First-principles data

PdGdKO3 [C2/m] by HSE06 => theoretical largest Eg near the Fermi energy 2.482 eV, theoretical E_LUMO − E_HOMO 2.482 eV, largest atomic spin magnetic moment 6.924 μ_B
InPd2Ce2 [P4/mbm], (100) facet, slab thickness = 7.7 Å by PBEsol => surface energy γ 1.44 J m⁻²
SnMo3S7Te [P3m1], antimony-for-molybdenum substitution (site 1 of 3), 8.33% Sb substitution by r2SCAN+rVV10 => cell length a 3.364 angstrom, c 24.92 angstrom, mean dopant–neighbour distance over the 6 closest atoms 2.569 angstrom, relative change in volume per atom 1.866 %
AgPd2Sr2 [P4/mbm], (100) facet, slab thickness = 7.4 Å by PBEsol => theoretical band-gap energy 0.00 eV
SnSi8C [P1], neutral silicon vacancy defect (site 7 of 8), 30 atoms/cell by HSE06 => theoretical E_LUMO − E_HOMO 0.000 eV
Nb2Ta2HfC5 [R-3m], neutral niobium vacancy defect, supercell size: 40 atoms, reference: pure elements by HSE06 (remark: doubtful: it includes the strain energy of another functional's geometry) => energy of formation 6.14 eV
AgYS2 [P-42_1m] by r2SCAN => reciprocal of the direction-averaged inverse hole effective mass 0.674 m_0, arithmetic mean of the Voigt and Reuss shear moduli 32.65 GPa, aggregate Young's modulus Y (VRH) 84.98 GPa, C11 111.2 GPa, C12 59.15 GPa, C13 50.73 GPa
ZnSiO3 [Amm2] by r2SCAN => me* 0.43 m_0
AlGa3Sc2N6 [C2/m] by mBEEF => me* 0.61 m_0
CoMnS3 [P21/m], (100) surface, 11.3 Å film by PBEsol => surface energy γ 0.81 J m⁻²
NbMo2VS8 [Cm], neutral sulfur-on-molybdenum antisite defect (site 2 of 2), 24 atoms/cell by vdW-DF-C09 => density of states N(E) averaged over approximately EF ± 0.4 eV 0.439 states/eV per atom
AlLa2Si [Pmc2_1] by rev-vdW-DF2 (remark: doubtful: it includes the strain energy of another functional's geometry) => E_f -0.60 eV per atom
ordered Hg0.2Zn0.8Te [Imm2], (100) facet, slab thickness = 4.3 Å by HSE03 => ionization potential 5.73 eV
ZrTi3S4Se4 [Cm] by optB86b-vdW => density of states N(E) averaged over approximately EF ± 0.4 eV 0.320 states/eV per atom
Lu2ZnO4 [C2/m], neutral Lu interstitial, 28-atom cell by r2SCAN+D3(BJ) (remark: doubtful) => theoretical largest Eg near the Fermi energy 0.848 eV
Ga6NAs4Sb [Cm], neutral gallium interstitial, 36 atoms/cell by MS-B86bl => density of states N(E) averaged over approximately EF ± 0.4 eV 0.137 states/eV per atom